Calculated properties

Task: estimate the MS-PBEl result for Mn_Nb in Nb2C [P-3m1] (1 out of 18) (remark: doubtful).
Answer: net spin moment of the cell 2.413 μB